Computed values

Formula & Case & Functional & Remark & EA [eV] \\
\hline
BiCl$_3$ (bismuth trichloride) & free-standing 2D crystal, biaxial in-plane strain ε = -1.2% & PBEsol & - & 4.26 \\
MoSTe & free-standing 2D crystal & revPBE+SOC & doubtful & 4.79 \\
W$_3$S$_5$Se & free-standing 2D crystal, uniaxial strain ε$_{xx}$ = +0.75%, x ∥ shortest lattice vector & HSE06@PBE & doubtful & 3.40 \\
CdBi$_2$S$_4$ & free-standing 2D crystal & PBEsol & - & 5.13 \\
BiVBr$_6$ & free-standing 2D crystal, uniaxial strain ε$_{xx}$ = +3%, x ∥ shortest lattice vector & PBE & - & 5.75 \\
BiScSeTe$_2$ & free-standing 2D crystal & PBE & - & 4.64 \\
YCl$_3$ (yttrium(III) chloride) & free-standing 2D crystal, biaxial in-plane strain ε = +1.5% & r2SCAN & - & 3.10 \\
GaS (gallium(II) sulfide) & free-standing 2D crystal & HSE06@PBE & - & 3.44 \\
Mo$_2$S$_3$Se & free-standing 2D crystal & LDA & doubtful & 4.09 \\
GaSe & sheet & rSCAN & - & 3.71 \\
InTe (indium monotelluride) & free-standing 2D crystal & HSE06@PBE & - & 3.48 \\
InSe (indium monoselenide) & free-standing 2D crystal & optB88-vdW & - & 4.79 \\